Simulation summary

Q: What does r²SCAN give for a magnesium-on-hafnium substitution (Mg_Hf) in polar orthorhombic HfO2 (Pca2_1) (total magnetic moment 0 μB for q = 0 and 1 μB for q = -1) (remark: one charge is never the lowest (negative U); such energies were too low in their lab check)?
A: The vertical transition energy for radiative electron capture, initial charge state 0 is 0.25 eV and the E_abs for hole photoemission to the valence band from q = 0 (vertical) is 4.69 eV.

Task: estimate the LAK on r2SCAN geometries result for a Zn atom (bonded to 4 O; 2.89 Å from the defect) at an O vacancy holding one H (charge +1; as H on metal; the missing O was bonded to 3 In and 1 Zn; nearest metals In at 2.1 Å, In at 2.2 Å, Zn at 2.6 Å, In at 2.7 Å and Zn at 2.9 Å) in In-Ga-Zn oxide (amorphous, 3:1:1 metal atomic ratio) (remark: such values missed their lab check; a learned potential made the glass; the sign means little, as η is near 1).
Answer: ⁶⁷Zn NQCC (C_Q) 20.9 MHz

Task: estimate the harmonic transition-state theory on optB88-vdW//rev-vdW-DF2 result for cleavage of AlH(CH3)2* into Al(CH3)2* and H* on NiAl(110) with Al/Ni termination and 3.0 preadsorbed EtCp per nm² (simulation cell of 1.64 nm² in the surface plane) (remark: the same calculation in rev-vdW-DF2 missed its lab check on clean surfaces' barriers; the layer rearranges into a higher form than its reference, and a lower one may exist; any barrier to entering the layer is left out).
Answer: log10 of the reactive sticking coefficient at 300 °C, neglecting site blocking by the layer 0.0

Task: estimate the r²SCAN result for a silicon-on-hafnium substitution complexed with an oxygen-site vacancy (Si_Hf–V_O) in ZrHfO4 (Pc) (2Hf+1Zr-coordinated O site (mean 2.11 Å), net spin polarization 1 μB in the +1 charge state and 0 μB in the 0 charge state, +1 state taken in its metastable configuration) (remark: it has rearranged away from the named sites; one charge is never the lowest (negative U); such energies were too low in their lab check).
Answer: vertical transition energy for radiative electron capture, initial charge state +1 1.05 eV and E_abs for electron photoemission to the conduction band from q = 0 (vertical) 3.77 eV

Q: What does r2SCAN+rVV10 give for polar orthorhombic (Pca21) Hf0.5Zr0.5O2 with Ga on 12.5% of the cation sites and compensating vacancies on 3.12% of the O sites ((111) film at 0% biaxial strain, one quasi-random Hf14Zr14Ga4O62 cell, uniform polarization reversal with oxygen crossing the cation planes, through Pbcm) (remark: not checked against measurements; includes an atom's hop to another site)?
A: The polarisation switching barrier is 137.2 meV per formula unit, the end-point energy difference of the switching path (final minus initial) at fixed dopant arrangement is 18.5 meV per formula unit, the switched charge density along c divided by two (Ps) is 76.1 μC cm⁻² and the out-of-plane spontaneous polarisation is 44.2 μC cm⁻².

Task: estimate the rev-vdW-DF2 result for the band of the symmetric Ga-N stretch of N bonded to three Ga and Hf (mixed with the skeletal bend at Ga bonded to four N; 2 modes per cell) at the reacting site after the step Hf(NMe2)4 → Hf(NMe2)3* + NMe2* on bare GaN(10-10) surface with no adsorbates (lateral cell size 1.0 nm²) (remark: the product may have lower forms).
Answer: intensity-weighted harmonic frequency ΣI_iω_i/ΣI_i 429 1/cm

Task: estimate the r²SCAN result for vacancy-compensated In-doped Pca2₁ ZrO2, In on 6.25% of cation sites and vacancies on 1.56% of O sites (film constrained in plane to the (001) net of the polar phase, biaxially strained by +2%, own lowest-energy orientation, alloy modeled by one Zr30In2O63 SQS) (remark: not checked against measurements).
Answer: shortest pseudocubic lattice parameter 5.024 Å, pseudocubic lattice parameter bpc, with apc ≤ bpc ≤ cpc 5.182 Å and largest pseudocubic lattice parameter 5.391 Å

Task: estimate the LAK with a full core hole on r2SCAN geometries result for an O atom (of a hydroxyl; neighbours Ga at 1.97 Å (which has 5 O), In at 2.22 Å (6 O), In at 2.47 Å (6 O); H at 0.975 Å; 0.97 Å from the defect) at interstitial H (charge +1; as a hydroxyl; nearest metals Ga at 2.4 Å, In at 2.6 Å, Ga at 2.7 Å, Ga at 2.7 Å and In at 3.2 Å) in In-Ga-Zn oxide (amorphous, 3:2:1 metal atomic ratio) (1 eV broadening applied, energy calibrant: measured ZnO peak) (remark: not checked against measurements; a learned potential made the glass).
Answer: maximum cross-section σ_max of the 1st of 2 O K-edge absorption peaks 1.27 Mb and maximum cross-section σ_max of O K-edge absorption peak 2 of 2 0.86 Mb

Task: estimate the transition-state theory on rev-vdW-DF2//r2SCAN+rVV10 result for the reaction GeCl4(g) → GeCl3* + Cl* (dissociative adsorption) at the two atoms of one dimer (bare Ge and bare Ge) on Ge(001)-(2×1):H surface, apart from the reacting sites (2.56 nm² slab cell) (remark: r2SCAN+rVV10 missed its lab check on barriers).
Answer: decadic logarithm of the rate per available site in 1/s, from the gas phase over the barrier, at 1 Torr and 300 °C 2.8, decadic logarithm of the rate per available site in 1/s, from the gas phase over the barrier, at 1 Torr and 400 °C 2.7, decadic logarithm of the rate per available site in 1/s, from the gas phase over the barrier, at 1 Torr and 500 °C 2.6, log10(k/s⁻¹) from the adsorbed state at 300 °C 10.5, log10(k/s⁻¹) from the adsorbed state at 400 °C 10.8 and log10(k/s⁻¹) from the adsorbed state at 500 °C 11.0

Q: What does r2SCAN+rVV10 with HSE06 band edges give for a rhodium-on-molybdenum substitution (Rh_Mo) in 2H-MoTe2 (remark: less sure for a partly filled d or f shell)?
A: The donor level (+/0) above Ev is 0.51 eV, the donor level (+/0) below Ec is 0.68 eV, the acceptor level (0/-) above Ev is 0.93 eV and the acceptor level (0/-) below Ec is 0.26 eV.

Task: estimate the HSE06 band edges on the r2SCAN+rVV10 line-up result for a short-circuited ZrB2(0001)/Al0.75Y0.25N(0001)/ZrB2(0001) capacitor with a wurtzite film and Zr-terminated electrodes (thickness 8 cation layers, zigzag-chain ordering of the minority cation, ZrB2 in the AlB2 structure strained to the film's in-plane lattice, single domain, abrupt interfaces) (remark: this method missed its lab check; the electrode is strained by up to 5.6%; carriers spilled into the film in r2SCAN+rVV10, so barriers and fields reflect a pinned band edge, not the interface).
Answer: conduction-band offset from the electrode Fermi level (P away from the interface) -0.64 eV, electron injection barrier at the electrode to which the polarization points 1.63 eV, p-type SBH (polarization away from the interface) 4.66 eV and hole injection barrier at the electrode to which the polarization points 2.39 eV

Q: What does transition-state theory on RPBE with PBEsol's prefactor give for a single Sb adatom at an A step (with a square microfacet) of Hf(0001) (remark: the same calculation in r2SCAN+rVV10 missed its lab check on barriers; the slab's magnetism may be an artefact)?
A: The rate constant k(25 °C) per path for descent of the step by hopping is 0.42 s⁻¹, the rate constant k(100 °C) per path for descent of the step by hopping is 140 s⁻¹, the rate constant k(250 °C) per path for descent of the step by hopping is 100000 s⁻¹ and the rate constant k(400 °C) per path for descent of the step by hopping is 4e+06 s⁻¹.